DFT results

| compound | symmetry | system | theory | surface energy per unit area [J m-2] |
|---|---|---|---|---|
| Bi3NiBa5 (0001) surface | P6_3/mcm | - | r2SCAN | 0.26 |
| PbBiMn2AlO8 | Cm | (100) surface | r2SCAN+U+rVV10 | 0.35 |
| ThSc8La7O24 (001) surface | Pm | - | r2SCAN | 1.25 |
| In2MgSe4 (100) surface | I-4 | - | r2SCAN+rVV10 | 0.65 |
| RbPb26Se26F | Fm-3m | (210) surface | r2SCAN | 0.29 |
| GaNi3Ge4Si (031) surface | Imm2 | no spin | r2SCAN | 0.92 |
| NiAl2SiO6 | R3 | (01-15) surface | r2SCAN+U | 1.71 |
| YLa3O6 (111) surface | Ia-3 | - | r2SCAN | 0.78 |